{"formula": "InGaZnO4", "sg": "P2/m", "case": "Li on Zn's site next to a vacancy of O, Ga and Zn ordered in rows, charge +1, on the O site with 1 Zn at 1.98 Å and 3 In at 2.15 to 2.17 Å, atom: Li with 4 O at 1.91 to 1.97 Å, part of the defect", "xc": "r²SCAN ΔSCF", "remark": "such values missed their lab check, which had only other elements", "Li 1s binding energy minus that of lithium substituting for zinc in charge state -1 [eV]": 0.60, "initial-state contribution to the Li 1s core-level shift relative to substitutional Li on the Zn site in charge state -1 [eV]": 0.68, "final-state contribution to the Li 1s core-level shift relative to Li on the Zn site in charge state -1 [eV]": -0.08}